Calculated properties

According to DFT (r2SCAN), Co5Al4Ge in P4/mmm has a formation energy from the elements of -0.4 eV per atom.
At the DFT (r2SCAN) level, Th₃AsN₃ in R3m shows a formation energy from the elements of -1.8 eV per atom.
At the DFT (r2SCAN) level, Ca2IrGe2 in C2/m shows a formation energy from the elements of -0.8 eV per atom.
According to r²SCAN+rVV10, LiAu₄F₅ in I4 has a formation energy from the elements of -1.0 eV per atom.
At the DFT (r2SCAN) level, Ge₂TeSe in R-3m shows a formation energy from the elements of -0.1 eV per atom.
At the DFT (r2SCAN) level, Ti2CrPd in P4/mmm shows a formation energy from the elements of -0.3 eV per atom.
At the r²SCAN+rVV10 level, Hg₃ZnS₄ in P-43m shows a formation energy from the elements of -0.4 eV per atom.
At the r²SCANh level, Ba₅Ta₄O₁₅ in P-3m1 shows a formation energy from the elements of -3.3 eV per atom.